Computed values

Q: What does r2SCAN+rVV10 give for ordered Mg₀.₈Cd₀.₂Te (space group P3m1)?
A: The heat capacity per unit mass at constant volume and 298 K is 0.278 J/g·K.